{"compound": "Ru5CuAl6", "space_group": "Cmmm", "system": "neutral Al vacancy (next to 6 Al and 8 Ru), 24-atom cell, from the pure elements", "method": "SevenNet-l3i5 (machine-learned potential)", "energy of formation [eV]": 4.3}
{"compound": "pyrite platinum diphosphide", "system": "Li_i^{0} defect, supercell of 24 atoms, under platinum-rich conditions", "method": "DFT (PBE)", "remark": "doubtful: it includes the strain energy of another functional's geometry", "energy of formation [eV]": 2.1}
{"compound": "MoW2N3", "space_group": "R32", "system": "B_i^{0} defect, 24-atom cell, chemical potentials of the pure elements", "method": "DFT-LDA", "remark": "doubtful: it includes the strain energy of another functional's geometry", "energy of formation [eV]": 2.9}
{"compound": "La4BiSb", "space_group": "I4mm", "system": "V_Sb^{0} defect, 30-atom cell, chemical potentials of the pure elements", "method": "PET-OMat-S (machine-learned potential)", "energy of formation [eV]": 4.1}
{"compound": "Hf2CSn MAX phase", "system": "V_C^{0} defect, 32-atom cell, chemical potentials of the pure elements", "method": "PW91", "remark": "doubtful: it includes the strain energy of another functional's geometry", "energy of formation [eV]": 3.4}
{"compound": "Nb3Sb", "space_group": "P42/mmc", "system": "neutral C interstitial, under -2.4% of biaxial strain in the (001) plane, 32-atom cell, Nb-rich", "method": "r²SCAN+SOC", "remark": "doubtful: it includes the strain energy of another functional's geometry", "energy of formation [eV]": 2.9}
{"compound": "iron chromite (FeCr2O4)", "space_group": "Fd-3m", "system": "Li_i^{0} defect, 28-atom cell, chemical potentials of the pure elements", "method": "DFT (PBEsol)", "energy of formation [eV]": -0.2}
{"compound": "ScInN2", "space_group": "Pmmn", "system": "V_In^{0} defect, 32-atom cell, chemical potentials of the pure elements", "method": "DFT-LDA", "remark": "doubtful: it includes the strain energy of another functional's geometry", "energy of formation [eV]": 5.0}
{"compound": "SnSi4C5", "space_group": "R3m", "system": "Sn_Si^{0} defect (site 3 of 4), 40-atom cell, chemical potentials of the pure elements", "method": "PET-OMat-S (machine-learned potential)", "energy of formation [eV]": 2.6}
{"compound": "HfMo2", "space_group": "Fd-3m", "system": "Mo_Hf^{0} defect, supercell of 24 atoms, under hafnium-rich conditions", "method": "DFT (PBEsol)", "energy of formation [eV]": 1.9}
{"compound": "Ta6InSn", "space_group": "Pm-3", "system": "neutral In-on-Ta antisite, 32-atom cell, from the pure elements", "method": "DFT (PBE)", "energy of formation [eV]": 0.4}
{"compound": "GaAlN2", "space_group": "Pm", "system": "Ga_Al^{0} defect (site 2 of 4), 32-atom cell, chemical potentials of the pure elements", "method": "DFT (PBEsol)", "energy of formation [eV]": 1.8}
{"compound": "rock-salt ScAs", "space_group": "Fm-3m", "system": "neutral As interstitial, 32-atom cell, As-rich", "method": "r2SCAN meta-GGA", "remark": "doubtful: it includes the strain energy of another functional's geometry", "energy of formation [eV]": 5.2}
{"compound": "HfZr2TiN2", "space_group": "Amm2", "system": "neutral Hf vacancy, 24-atom cell, from the pure elements", "method": "MACE-MPA-0 (machine-learned potential)", "energy of formation [eV]": 3.0}
{"compound": "Hg2SiO4", "space_group": "Fddd", "system": "neutral O vacancy, 28-atom cell, from the pure elements", "method": "PBE+D3(BJ)", "energy of formation [eV]": 3.1}
{"compound": "VCo2Al", "space_group": "Fm-3m", "system": "v_Co^{0} defect, 32-atom cell, chemical potentials of the pure elements", "method": "PET-OMat-S (machine-learned potential)", "energy of formation [eV]": 1.6}
{"compound": "K3TaNb2O9", "space_group": "Amm2", "system": "V_K^{0} defect (site 2 of 2), 30-atom cell, chemical potentials of the pure elements", "method": "SevenNet-l3i5 (machine-learned potential)", "energy of formation [eV]": 4.0}
{"compound": "germanium phosphide (GeP)", "system": "Ge_P^{0} defect (site 3 of 3) in a sheet, supercell of 36 atoms, under germanium-rich conditions", "method": "SevenNet-0 (machine-learned potential)", "energy of formation [eV]": 0.4}
{"compound": "Li2ReCl6", "system": "neutral Re vacancy in a sheet, 36-atom cell, from the pure elements", "method": "DFT (PBE)", "energy of formation [eV]": 6.0}
{"compound": "AuCuSn2", "space_group": "R3", "system": "V_Cu^{0} defect (site 2 of 3), 24-atom cell, chemical potentials of the pure elements", "method": "SCAN", "remark": "doubtful: it includes the strain energy of another functional's geometry", "energy of formation [eV]": 0.5}
{"compound": "SnGe3Si2N8", "space_group": "R3m", "system": "V_N^{0} defect (next to 3 Ge and 1 Sn), 28-atom cell, chemical potentials of the pure elements", "method": "DFT (PBE)", "remark": "doubtful: it includes the strain energy of another functional's geometry", "energy of formation [eV]": 1.2}
{"compound": "Al4SiO8", "space_group": "C2/m", "system": "V_O^{0} defect (next to 4 Al), 26-atom cell, chemical potentials of the pure elements", "method": "DFT (PBE)", "energy of formation [eV]": 6.6}
{"compound": "InBPAs", "space_group": "P3m1", "system": "V_In^{0} defect, 36-atom cell, chemical potentials of the pure elements", "method": "DFT (PBE)", "remark": "doubtful: it includes the strain energy of another functional's geometry", "energy of formation [eV]": -0.3}
{"compound": "TaWSe4", "space_group": "P-6m2", "system": "Se_W^{0} defect, 24-atom cell, chemical potentials of the pure elements", "method": "rev-vdW-DF2", "energy of formation [eV]": 4.1}
{"compound": "Cu2InGaO4", "space_group": "P-3m1", "system": "neutral In vacancy, 32-atom cell, from the pure elements", "method": "PW91", "remark": "doubtful: it includes the strain energy of another functional's geometry", "energy of formation [eV]": 5.5}
{"compound": "GaAlAs2", "space_group": "P3m1", "system": "neutral Al-on-As antisite (next to 3 Al and 1 Ga), under -0.8% of biaxial strain in the (0001) plane, 36-atom cell, from the pure elements", "method": "PBE+D3", "remark": "doubtful: it includes the strain energy of another functional's geometry", "energy of formation [eV]": 3.3}
{"compound": "K6Si2O7", "space_group": "P21/c", "system": "V_K^{0} defect (site 2 of 3), 30-atom cell, chemical potentials of the pure elements", "method": "MACE-MPA-0+D3(BJ) (machine-learned potential)", "energy of formation [eV]": 2.2}
{"compound": "KNiPS4", "space_group": "P42/mnm", "system": "neutral P vacancy, 28-atom cell, from the pure elements", "method": "DFT (PBEsol)", "energy of formation [eV]": 3.2}
{"compound": "AuIn4", "space_group": "I4/mmm", "system": "V_Au^{0} defect, supercell of 25 atoms, under indium-rich conditions", "method": "r2SCAN meta-GGA", "energy of formation [eV]": -0.4}
{"compound": "InAlAsSb", "space_group": "R3m", "system": "V_Al^{0} defect, 28-atom cell, chemical potentials of the pure elements", "method": "revTPSS", "remark": "doubtful: it includes the strain energy of another functional's geometry", "energy of formation [eV]": 1.0}
{"compound": "CuAlGe2P4", "space_group": "I-4", "system": "Cu_Ge^{0} defect (site 1 of 2), 32-atom cell, chemical potentials of the pure elements", "method": "PET-OMat-S (machine-learned potential)", "energy of formation [eV]": 1.0}
{"compound": "Cu2In2S3Se", "space_group": "C2", "system": "neutral S vacancy (site 1 of 2), 32-atom cell, from the pure elements", "method": "PET-OMat-S (machine-learned potential)", "energy of formation [eV]": 1.8}